Simulation summary

* zinc-blende GaAs (F-43m), Te on As's site next to a vacancy of Ga, charge -1, spin 1/2, about Cs symmetry, nucleus: As with 3 Ga at 2.45 Å, with the most spin: DD-PBE0 on HSE06 geometries (remark: sensitive to the k-mesh; rough, as it's sensitive to the k-mesh) ⁷⁵As NQCC 54.0 MHz